First-principles data

ωB97X-V gives the activated complex through which WCl₆ and Zn(C₂H₅)₂ exchange ligands in the gas phase to form W(C₂H₅)Cl₅ and Zn(C₂H₅)Cl (reaction path with spin multiplicity 1) an imaginary frequency magnitude of 106 1/cm, a length of the additional W-Zn bond between the two reactants of 3.15 Å, a Mayer bond order of the additional W–Zn bond between the two reactants of 0.14 and a total Hirshfeld charge of the reactant 1 fragment of 0.01 e.
PBEsol ΔSCF on r2SCAN+rVV10 geometries gives an O atom (in C6H20HfLaN3O2; bonded to 2 H and La; donating an H bond to O) of the adsorbed product of the step La-O-H* + Hf(NMe2)4 → La-O-Hf(NMe2)3* + HNMe2 (earlier: LaCp3 binds at O-H and loses Cp as CpH, then H2O replaces the grafted group's Cp with OH, releasing CpH (twice)) on (101) face of alpha-cristobalite SiO₂ carrying 4.9 hydroxyls per square nanometre as single silanols (0.61 nm⁻² coverage) (remark: not checked against measurements; the product may have lower forms; less sure, as electrons probably drifted into a level that the hole pulls down) a shift in O 1s core ionisation energy relative to oxygen attached to 2 H in H₂O gas of -0.51 eV.